the gas-phase abstraction ReF6 + H → ReF5 + HF / r²SCAN-D4//ωB97X-D3(BJ) (remark: the same calculation in ωB97M-V missed its lab check on transition metals' reaction enthalpies; strong spin-orbit coupling is left out) / ΔH_rxn at 298 K: -137.6 kJ/mol
InAs, point defect B(As), charge -2, no free-carrier scattering, 1e20 defects/cm³ / PBEsol (partly with r²SCAN force constants) + T-matrix and Boltzmann transport (remark: the same calculation in r2SCAN missed its lab check on dopants that give free carriers; the defect's scattering is probably a little low; the host's gap nearly or wholly closes in this functional) / decrease in the lattice contribution to the thermal conductivity at room temperature: 26 % / defect contribution to the thermal resistivity at room temperature: 17 m K/kW
gas-phase dissociation CpH⁺ → C5H5 (SMILES [C]1=CCC=C1) + H⁺, parent molecule: cyclopentadiene / ωB97M-V//ωB97X-D3(BJ) (remark: not checked against measurements) / 0 K dissociation energy: 10.12 eV
L12 TaRh₃ / DFT (PBEsol) (remark: not checked against measurements) / spin-summed Fermi surface area: 31.6 Å⁻² / average carrier speed at the Fermi level: 6.25 ×10⁵ m/s / DOS at E_F: 0.492 states/(eV atom)